First-principles data

otherwise H-covered Si(001)-2×1, reaction H2O(g) → OH* + H* (dissociative adsorption) at the two atoms of one dimer (bare Si and bare Si), 2.36 nm² cell
functional: r²SCAN+rVV10
length of the new O-Si bond in the product: 1.66 Å
length of the new H-Si bond in the product: 1.49 Å

amorphous Si3N4 with 4.3 NH2 and 4.3 NH per nm², reaction C6H4N3* + H2O → benzotriazole + OH* at a full inhibitor layer of benzotriazole (bound by benzotriazole + NH2* → C6H4N3* + NH3; 3.4 per nm²), 1.16 nm² cell
functional: r²SCAN+rVV10
remark: its edge-sharing tetrahedra may be unusually reactive; one patch of a glass that a learned potential made; the slab has a lower form
length of the new O-Si bond in the product: 1.65 Å

amorphous SiO₂ with 4.1×10¹⁴ OH/cm², reaction C6H12BO3* + H* → C6H13BO3 at a full inhibitor layer of pinacolborane (bound by HBpin + H* → BC6H12O2* + H2; 2.8 per nm²), 1.45 nm² supercell
functional: r²SCAN+rVV10
remark: one patch of a glass that a learned potential made; the reference surface relaxed to a lower form; the slab has a lower form
length of the new O-Si bond in the product: 1.66 Å